formula & space group & case & method & lattice parameter a [Å] & unit-cell parameter c [Å] & density [g/cm3] & mean nearest-neighbor separation [Å] & minimum distance from Ga to its nearest neighbors [Å] & maximum distance from Ga to its first-shell neighbors [Å] & experiment \\
\hline
Pt2Ga3 & P-3m1 & +1.5% biaxial strain in the (0001) plane & DFT (PBEsol) & 4.307 & 5.143 & 12.05 & 2.519 & 2.494 & 3.088 & unstrained Pt2Ga3 (D5_13, P-3m1): a = 4.22, c = 5.17 Å \\